Computed values

orthorhombic Mg₂SiGeO₆ (Amm2, orthorhombic), 2 + 2 superlattice by LDA (remark: doubtful: it includes the strain energy of another functional's geometry) => energy of formation -2.81 eV per atom
trigonal SnSeS (P3m1, trigonal), 2 + 2 superlattice by HSE06+D3 => mean electron mass 0.36 electron masses
monoclinic Rh-Co compound RhCo₄ (C2/m, monoclinic) by r²SCAN => density of states within about 0.4 eV of the Fermi level 0.867 states/eV per atom, spin polarisation near the Fermi level -67.11 %, largest spin moment on one atom 1.943 μB
orthorhombic Nb-Ni-Pt compound NbNiPt (Pmmn, orthorhombic), 2 + 2 superlattice by rMS-RPBEl (remark: doubtful: it includes the strain energy of another functional's geometry) => energy of formation -0.51 eV per atom